First-principles data

DFT (PBEsol) gives Ti4Ta4SiGe3 (space group Amm2, No. 38) (in the unit cell of Zr4Ta4SiGe3) a density of states within about 0.4 eV of the Fermi level of 0.675 states/eV per atom. HSE06 hybrid DFT gives Mg5CdPt4Au2 (space group I4/mmm) (at 15 GPa) (remark: doubtful) a density of states within about 0.4 eV of the Fermi level of 0.192 states/eV per atom. HISS predicts that MgCd7C4 (space group P-43m, No. 215) has a density of states within about 0.4 eV of the Fermi level of 0.047 states/eV per atom and a highest zone-centre vibration of the computed cell of 456.0 cm⁻¹. r2SCAN+SOC predicts that W2Mo3 (space group Fmmm) has a density of states within about 0.4 eV of the Fermi level of 0.505 states/eV per atom.